{"compound": "C4H8I4Sn", "space_group": "P-421c", "system": "at 3 GPa", "method": "HSE06+D3(BJ)", "theoretical E_g^dir [eV]": 3.993}
{"compound": "CdCu7S5Se3", "space_group": "P3m1", "method": "PBEsol", "average DOS within approximately ±0.4 eV of the Fermi level [states/eV per atom]": 0.716}